Calculated properties

Crystal  Symmetry  System  Theory  Remark  Result
β-Si3N4(0001) with 6.0 NH2 and 6.0 NH per nm²  -  band of the Si-N stretch of NH2 bonded to Si (mixed with the motion of the slab's own bonds; rock of NH2 bonded to Si; 7 modes per cell) at the reacting site after the step N-MoF5* + NH3 → N-MoF4(NH2)* + HF (earlier: MoF6 binds at N-H and loses F as HF; one surface proton had also moved), 1.5 nm² cell  rev-vdW-DF2  not checked against measurements; the product may have lower forms  IR intensity per cell from the dynamic dipole normal to the surface 61 km/mol
freestanding rutile-type TiO$_2$ (P42/mnm) nanosheet with (001) faces and a thickness of 10 cation layers  -  8 adsorbed HF per face in a 2×2 cell (84 Å²)  one-shot HSE06 on r²SCAN+rVV10 orbitals and geometries  not checked against measurements; sensitive to the arrangement of H  shift in bulk-based ionization potential from the bare-slab value (averaged over both surfaces) 1.71 eV
rearranged form of fluorinated α-Al2O3(1-102), with terminal F and bridging F, after adsorbing 6.6 HF per nm²  -  in-plane supercell area: 1.22 nm2  r²SCAN+rVV10  a rebuilt layer, which a real surface needn't reach  vacuum level offset between the modified and unmodified surfaces (modified minus unmodified), referenced to the bulk-like region of the slab -0.49 eV
clean Ge(001) 2×1  -  reaction SnH4(g) → SnH3* + H* (dissociative adsorption; SnH3 goes to the Sn atom and H to the Ge atom) at the two atoms of one dimer (bare Ge and bare Sn), 2.56 nm² simulation cell  transition-state theory on rev-vdW-DF2//r²SCAN+rVV10  r2SCAN+rVV10 missed its lab check on barriers; one fragment hasn't reached its own site  log10(rate/s⁻¹) per free site from the gas at 1 Torr, 300 °C 4.0; log10(rate/s⁻¹) per free site from the gas at 1 Torr, 400 °C 3.8; log10(rate/s⁻¹) per free site from the gas at 1 Torr, 500 °C 3.7; log10 of the surface reaction rate constant in s⁻¹, starting from the adsorbed state, at 300 °C 10.4; log10 of the surface reaction rate constant in s⁻¹, starting from the adsorbed state, at 400 °C 10.6; log10 of the surface reaction rate constant in s⁻¹, starting from the adsorbed state, at 500 °C 10.8
one Se atom on free-standing monolayer h-BN with a 21.8° tilt boundary of pentagons and heptagons, with B-B bonds  -  the relaxed defect's two sides differ, and one is called the upper, where it lands from above  HSE06-D3(BJ) on r²SCAN+rVV10 geometries  bonds of the sheet break open; the gap may be that of the cell's other boundary  computed Γ-point energy gap E$_g$ in a supercell with 96 sheet atoms 3.71 eV
the transition state of the gas-phase ligand exchange Cu(P(CH3)3)Cp + Al(CH3)3 → Cu(P(CH3)3)(CH3) + Al(CH3)2Cp  -  singlet path, step 1 of 2  ωB97X-D3(BJ)  -  r_Al–C (bond formed during the reaction) 2.41 Å; Mayer bond order (MBO) of the Al–C bond created during the reaction 0.43
AlN  -  $\mathrm{Ge_{Al}}$-$\mathrm{Hf_{Al}}$ associate, lowest-energy configuration for each charge state  r2SCAN  not checked against measurements  P$_{min}$ (q = -2, E$_F$ at VBM), lowest principal value of the elastic dipole tensor P$_{ij}$ (P > 0 for expansion) 12.5 eV; intermediate principal component of the defect elastic dipole in charge state -2, Fermi energy at the valence-band maximum, positive for a defect that expands the host 28.3 eV; maximum principal elastic dipole, charge -2, E$_F$ − E$_{VBM}$ = 0 (positive for expansion) 30.9 eV
hexagonal TaN  P$\bar{6}$2m, No. 189  $\mathrm{Fe_{N}}$ center, element-rich limits at μ$_i$ = μ$_i$(pure element) or where a vacancy formation energy reaches zero, other compounds neglected  optB86b-vdW on r²SCAN geometries  not checked against measurements; may not be converged with the cell's size  defect formation energy of dissolved Fe, Ta-rich chemical potentials, bulk Fe reference 3.62 eV; defect formation energy of dissolved Fe, N-rich chemical potentials, bulk Fe reference 6.31 eV